gaseous ZnMe(OEt), name: ethoxo(methyl)zinc
functional: G0W0@ωB97X-D3(BJ)//ωB97X-D3(BJ)
remark: not checked against measurements
binding energy of occupied level 8 (counted from the highest, with levels of like energy grouped): 14.0 eV
binding energy of occupied level 9 (counted from the highest, with levels of like energy grouped): 15.0 eV
binding energy of occupied level 10 (counted from the highest, with levels of like energy grouped): 15.8 eV
binding energy of occupied level 11 (counted from the highest, with levels of like energy grouped): 17.0 eV
binding energy of occupied level 12 (counted from the highest, with levels of like energy grouped): 17.1 eV
binding energy of occupied level 13 (counted from the highest, with levels of like energy grouped): 17.2 eV

gaseous SbMe2Ph, name: dimethyl(phenyl)antimony
functional: G0W0@ωB97X-D3(BJ)//ωB97X-D3(BJ)
remark: not checked against measurements
binding energy of occupied level 8 (counted from the highest, with levels of like energy grouped): 13.8 eV
binding energy of occupied level 9 (counted from the highest, with levels of like energy grouped): 14.2 eV
binding energy of occupied level 10 (counted from the highest, with levels of like energy grouped): 14.5 eV
binding energy of occupied level 11 (counted from the highest, with levels of like energy grouped): 15.1 eV
binding energy of occupied level 12 (counted from the highest, with levels of like energy grouped): 16.3 eV
binding energy of occupied level 13 (counted from the highest, with levels of like energy grouped): 17.4 eV

gaseous AlCpMe2, name: (cyclopentadienyl)dimethylaluminium
functional: G0W0@ωB97X-D3(BJ)//ωB97X-D3(BJ)
remark: not checked against measurements
binding energy of occupied level 8 (counted from the highest, with levels of like energy grouped): 14.0 eV
binding energy of occupied level 9 (counted from the highest, with levels of like energy grouped): 14.7 eV
binding energy of occupied level 10 (counted from the highest, with levels of like energy grouped): 17.8 eV
binding energy of occupied level 11 (counted from the highest, with levels of like energy grouped): 18.2 eV
binding energy of occupied level 12 (counted from the highest, with levels of like energy grouped): 21.4 eV
binding energy of occupied level 13 (counted from the highest, with levels of like energy grouped): 22.8 eV

gaseous GeMeEt, name: ethyl(methyl)germanium
functional: G0W0@ωB97X-D3(BJ)//ωB97X-D3(BJ)
remark: not checked against measurements
binding energy of occupied level 8 (counted from the highest, with levels of like energy grouped): 20.2 eV
binding energy of occupied level 9 (counted from the highest, with levels of like energy grouped): 22.2 eV
binding energy of occupied level 10 (counted from the highest, with levels of like energy grouped): 24.0 eV

gaseous InMe2(NH2), name: amidodimethylindium
functional: G0W0@ωB97X-D3(BJ)//ωB97X-D3(BJ)
remark: not checked against measurements
binding energy of occupied level 8 (counted from the highest, with levels of like energy grouped): 23.6 eV
binding energy of occupied level 9 (counted from the highest, with levels of like energy grouped): 23.8 eV
binding energy of occupied level 10 (counted from the highest, with levels of like energy grouped): 24.1 eV
binding energy of occupied level 11 (counted from the highest, with levels of like energy grouped): 25.6 eV

gaseous SiH(vinyl), name: hydrido(vinyl)silicon
functional: G0W0@ωB97X-D3(BJ)//ωB97X-D3(BJ)
remark: not checked against measurements
binding energy of occupied level 8 (counted from the highest, with levels of like energy grouped): 24.7 eV

gaseous Te(NH2)(NHtBu), name: amido(tert-butylamido)tellurium
functional: G0W0@ωB97X-D3(BJ)//ωB97X-D3(BJ)
remark: not checked against measurements
binding energy of occupied level 8 (counted from the highest, with levels of like energy grouped): 13.3 eV
binding energy of occupied level 9 (counted from the highest, with levels of like energy grouped): 14.0 eV
binding energy of occupied level 10 (counted from the highest, with levels of like energy grouped): 14.6 eV
binding energy of occupied level 11 (counted from the highest, with levels of like energy grouped): 15.4 eV
binding energy of occupied level 12 (counted from the highest, with levels of like energy grouped): 16.1 eV
binding energy of occupied level 13 (counted from the highest, with levels of like energy grouped): 16.5 eV

gaseous MgCp(NEt2), name: (cyclopentadienyl)(diethylamido)magnesium
functional: G0W0@ωB97X-D3(BJ)//ωB97X-D3(BJ)
remark: not checked against measurements
binding energy of occupied level 8 (counted from the highest, with levels of like energy grouped): 13.1 eV
binding energy of occupied level 9 (counted from the highest, with levels of like energy grouped): 13.7 eV
binding energy of occupied level 10 (counted from the highest, with levels of like energy grouped): 13.8 eV
binding energy of occupied level 11 (counted from the highest, with levels of like energy grouped): 14.1 eV
binding energy of occupied level 12 (counted from the highest, with levels of like energy grouped): 15.0 eV
binding energy of occupied level 13 (counted from the highest, with levels of like energy grouped): 15.5 eV

gaseous AlCl3(AsH3), name: (arsine)trichloroaluminium
functional: G0W0@ωB97X-D3(BJ)//ωB97X-D3(BJ)
remark: not checked against measurements
binding energy of occupied level 8 (counted from the highest, with levels of like energy grouped): 15.4 eV
binding energy of occupied level 9 (counted from the highest, with levels of like energy grouped): 22.7 eV
binding energy of occupied level 10 (counted from the highest, with levels of like energy grouped): 24.5 eV
binding energy of occupied level 11 (counted from the highest, with levels of like energy grouped): 24.9 eV

gaseous InMe2(OCH2CF3), name: dimethyl(2,2,2-trifluoroethoxo)indium
functional: G0W0@ωB97X-D3(BJ)//ωB97X-D3(BJ)
remark: not checked against measurements
binding energy of occupied level 8 (counted from the highest, with levels of like energy grouped): 14.9 eV
binding energy of occupied level 9 (counted from the highest, with levels of like energy grouped): 15.1 eV
binding energy of occupied level 10 (counted from the highest, with levels of like energy grouped): 15.2 eV
binding energy of occupied level 11 (counted from the highest, with levels of like energy grouped): 15.7 eV
binding energy of occupied level 12 (counted from the highest, with levels of like energy grouped): 16.2 eV
binding energy of occupied level 13 (counted from the highest, with levels of like energy grouped): 16.8 eV

gaseous SbFCl2, name: dichlorofluoroantimony
functional: G0W0@ωB97X-D3(BJ)//ωB97X-D3(BJ)
remark: not checked against measurements
binding energy of occupied level 8 (counted from the highest, with levels of like energy grouped): 15.5 eV
binding energy of occupied level 9 (counted from the highest, with levels of like energy grouped): 19.1 eV
binding energy of occupied level 10 (counted from the highest, with levels of like energy grouped): 25.1 eV
binding energy of occupied level 11 (counted from the highest, with levels of like energy grouped): 26.0 eV
binding energy of occupied level 12 (counted from the highest, with levels of like energy grouped): 36.1 eV

gaseous Te(iPr)F, name: fluoro(isopropyl)tellurium
functional: G0W0@ωB97X-D3(BJ)//ωB97X-D3(BJ)
remark: not checked against measurements
binding energy of occupied level 8 (counted from the highest, with levels of like energy grouped): 15.0 eV
binding energy of occupied level 9 (counted from the highest, with levels of like energy grouped): 15.7 eV
binding energy of occupied level 10 (counted from the highest, with levels of like energy grouped): 16.2 eV
binding energy of occupied level 11 (counted from the highest, with levels of like energy grouped): 18.9 eV
binding energy of occupied level 12 (counted from the highest, with levels of like energy grouped): 20.7 eV
binding energy of occupied level 13 (counted from the highest, with levels of like energy grouped): 22.9 eV